Calculated properties

1. Ba4SiP (space group P4/mmm): DFT (LDA) volume per atom 37 Å^3/atom
2. Ag3NbS4 (space group P-43m): DFT-HSE06 computed energy band gap 2.6 eV
3. Hf2TiN2 (space group R3m): PBEsol+DMFT computed energy band gap 0.0 eV
4. RbInF2Cl2 (space group P4/mmm): DFT-PBEsol static dielectric constant 8